DFT results

GeSi2N4 [Imma], point defect V(Si)^{×} (6-fold site), 28-atom supercell | DFT-PBE (remark: doubtful) | net spin magnetization integrated over the cell 0.269 μ_B | maximum atom-resolved spin moment 0.109 μ_B
α-SnSe, point defect Al(Sn), 12.5% Al doping | rev-vdW-DF2 | net spin magnetization integrated over the cell 1 μ_B | maximum atom-resolved spin moment 0.142 μ_B
WSeS [P-6m2], point defect As(S) (site 1 of 2), 1 in every 12 substituted | PBE+D3(BJ) (remark: doubtful) | net spin magnetization integrated over the cell 0.156 μ_B | maximum atom-resolved spin moment 0.021 μ_B
BAl3N4 [P-43m], point defect Hg(B), 1 in every 4 substituted | HSEsol (remark: doubtful) | net spin magnetization integrated over the cell 0.249 μ_B | maximum atom-resolved spin moment 0.024 μ_B
MgMnO3 [R-3], neutral Mg vacancy, 40-atom cell | DFT-r2SCAN | net spin magnetization integrated over the cell 2.001 μ_B | maximum atom-resolved spin moment 2.802 μ_B
CrF2 [P2_1/c], point defect O(F), 12.5% O doping, -1.2% biaxial strain in the (100) plane | WC | net spin magnetization integrated over the cell 15 μ_B | maximum atom-resolved spin moment 2.942 μ_B
GaAl2Sb3 [P3m1], point defect Si(Ga) (site 1 of 2), 1 in every 6 substituted | B3LYP (remark: doubtful) | net spin magnetization integrated over the cell 0.003 μ_B | maximum atom-resolved spin moment 0.000 μ_B
KHgAs [P6_3/mmc], point defect Ga(Hg), 1 in every 8 substituted | RPBE (remark: doubtful) | net spin magnetization integrated over the cell 0.451 μ_B | maximum atom-resolved spin moment 0.052 μ_B
Ge5SiN8 [Pm], neutral N vacancy (site 6 of 8), 28-atom cell | DFT (LDA) (remark: doubtful) | net spin magnetization integrated over the cell 0.002 μ_B | maximum atom-resolved spin moment 0.000 μ_B
MgZn5O6 [Cm], point defect Cu(Zn) (site 5 of 5), 1 in every 15 substituted | revPBE+D3(BJ) | net spin magnetization integrated over the cell 1 μ_B | maximum atom-resolved spin moment 0.569 μ_B
ordered Cd0.25Mg0.75O [Amm2], point defect Ag(Cd), 1 in every 4 substituted | DFT-PBEsol | net spin magnetization integrated over the cell 1 μ_B | maximum atom-resolved spin moment 0.352 μ_B
ε-In2S3, point defect Pb(In), 1 in every 12 substituted | WC (remark: doubtful) | net spin magnetization integrated over the cell 0.250 μ_B | maximum atom-resolved spin moment 0.044 μ_B
CdZnIn4O8 [F-43m], point defect V(In)^{×}, 28-atom supercell | rSCAN | net spin magnetization integrated over the cell 3 μ_B | maximum atom-resolved spin moment 0.451 μ_B
TaSbO5 [Pm], point defect Ti(Sb), 1 in every 4 substituted | DFT-PBE (remark: doubtful) | net spin magnetization integrated over the cell 0.401 μ_B | maximum atom-resolved spin moment 0.056 μ_B
δ-GaSe [P6_3mc], point defect Fe(Ga) (site 1 of 4), 12.5% Fe doping | DFT-r2SCAN (remark: doubtful: the moment doesn't fit the electron count, so bands are partly filled on this k-mesh) | net spin magnetization integrated over the cell 2.562 μ_B | maximum atom-resolved spin moment 2.560 μ_B
HfSSe [P3m1], P substituting for Se (site 1 of 3), 1 in 12 | PBE0 (remark: doubtful) | net spin magnetization integrated over the cell 0.000 μ_B | maximum atom-resolved spin moment 0.000 μ_B